* am-InGaZnO4, O atom (neighbours Ga at 1.89 Å (which has 5 O), In at 2.07 Å (6 O), In at 2.28 Å (6 O), In at 2.52 Å (6 O)), pristine, quenched model 1: HSE06 ΔSCF on r²SCAN geometries (remark: not checked against measurements; a learned potential made the glass) O 1s core-level shift (CLS) from the mean O binding energy in the pristine film -0.44 eV
* SiO2 on (001) silicon (model 3), O atom (bonded to 2 Si at 1.61 to 1.68 Å with an angle of 131°; 3.1 Å from the defect's centre; 1.5 Å into the amorphous SiO2 from the interface) at a Si dangling bond (backed by three Si, a centre of the Pb family) (charge -1; 0.7 Å into the Si from the interface) in a stack: PBEsol ΔSCF on HSE06 geometries (remark: atoms' shifts narrowly missed their lab check; one small model of the interface) O 1s binding energy shift relative to the average inside the defect-free amorphous SiO2 -1.44 eV, initial-state part of ΔE_B(O 1s) w.r.t. the mean E_B of interior sites in amorphous SiO2 with the defect absent -0.56 eV, final-state contribution to the O 1s core-level shift relative to the mean line inside defect-free amorphous SiO2 -0.88 eV
* amorphous SiO2 on amorphous InGaZnO4 (model 2), O atom (bonded to 1 Si at 1.62 Å and 2 In at 2.25 to 2.32 Å; 4.1 Å from the defect's centre; 0.5 Å into the amorphous InGaZnO4 from the interface) at an O vacancy with added H (charge +1; 2.8 Å into the amorphous SiO2 from the interface) in a stack: PBEsol ΔSCF on HSE06 geometries (remark: atoms' shifts narrowly missed their lab check; one small model of the interface; atoms move off their sites) O 1s binding energy shift relative to the average inside the defect-free amorphous InGaZnO4 0.93 eV, initial-state part of ΔE_B(O 1s) w.r.t. the mean E_B of interior sites in amorphous InGaZnO4 with the defect absent 0.29 eV, final-state contribution to the O 1s core-level shift relative to the mean line inside defect-free amorphous InGaZnO4 0.64 eV
* (OH + H)/Si(100)-(2×1) (one pair per dimer, all OH on one side of the row), O atom (in ClMoO2; bonded to Mo; one of 2 alike) of the adsorbed product of the step O-H* + MoO2Cl2 → O-MoO2Cl* + HCl, areal coverage of 0.85 per square nanometer: PBEsol ΔSCF on r²SCAN+rVV10 geometries (remark: not checked against measurements; the product may have lower forms; less sure, as electrons probably drifted into a level that the hole pulls down) O 1s core-level shift with respect to Mo-bound O in gaseous MoO2Cl2 -3.08 eV
* Mo(110), with half a layer of O in threefold hollows (2×1), O atom (bonded to H and S; donating an H bond to O) of intact adsorbed MeSO3H, coverage 0.89 per nm²: PBEsol ΔSCF on r²SCAN+rVV10 geometries (remark: not checked against measurements; at best metastable, as a reacted form is lower) core-level O 1s binding-energy shift (relative to O bonded to H and S in gaseous MeSO3H, after adding the adsorbate-free surface's work function) -1.94 eV
* amorphous mixed oxide of indium, gallium and zinc in the atomic proportions 2:2:1, O atom (neighbours In at 2.15 Å (which has 6 O), In at 2.21 Å (5 O), In at 2.34 Å (5 O), In at 2.40 Å (5 O); 2.6 Å from the defect) at interstitial H (charge -1; as H on metal; nearest metals In at 1.9 Å, In at 2.0 Å, In at 2.2 Å, Zn at 2.9 Å and Ga at 3.2 Å): r²SCAN ΔSCF (remark: not checked against measurements; a learned potential made the glass; usually not the lowest form at this charge; without the cell's charged background, about 0.2 eV higher per unit of positive charge) O 1s core-level shift (CLS) from the mean O binding energy in the pristine film -0.44 eV
* a-HfO2 on monolayer WSe2, O atom (bonded to 3 Hf at 2.06 to 2.14 Å; 6.4 Å into the amorphous HfO2 from the interface) in a stack: HSE06 ΔSCF on HSE06+D3(BJ) geometries (remark: atoms' shifts narrowly missed their lab check; one small model of the interface) O 1s chemical shift from the average binding energy in the bulk-like region of the amorphous HfO2 0.33 eV
* Al2O3 on In0.5Ga0.5As(001) (cation-term.), O atom (bonded to 2 Al at 1.78 to 1.90 Å and 1 In at 2.05 Å; 4.7 Å from the defect's centre; 1.4 Å into the amorphous Al2O3 from the interface) at an O vacancy (charge 0; 4.5 Å into the amorphous Al2O3 from the interface) in a stack: r²SCAN ΔSCF on HSE06 geometries (remark: atoms' shifts narrowly missed their lab check; one small model of the interface; the alloy is an ordered stand-in) ΔBE (O 1s, same atom, with defect minus without) -0.04 eV